Computed values

1. pristine (010) facet of Pnma NiSi (smallest lattice constant b), O atom (in C3H5O; bonded to C, and to Si of the surface; accepting an H bond from O) of reacted EtCOOH (split into C3H5O (on Ni and Si) and OH (on Si)), surface coverage 0.89 nm⁻²: PBEsol ΔSCF on r2SCAN+rVV10 geometries (remark: not checked against measurements; the thin slab distorts; the surface is metastable, as it has a lower form; other products may be lower) core-level O 1s binding-energy shift (relative to O bonded to C in gaseous EtCOOH, after adding the adsorbate-free surface's work function) -1.83 eV
2. bare CoSi2(111), ending in a Si-Co-Si trilayer, O atom (in CO; bonded to C) of reacted COS (split into CO (on Co) and S (on Co and Si)), coverage 0.91 per nm²: r2SCAN ΔSCF on r2SCAN+rVV10 geometries (remark: not checked against measurements; other products may be lower) O 1s core-electron binding energy shift (ΔCEBE) relative to O bound to C in an isolated COS molecule once the adsorbate-free substrate's work function is added -3.17 eV, ΔBE_initial(O 1s) vs. O bonded to C in COS(g), with Φ of the adsorbate-free surface added 0.15 eV, O 1s core-level shift minus its initial-state part, both relative to O bonded to C in gas-phase COS and with the adsorbate-free surface work function added -3.32 eV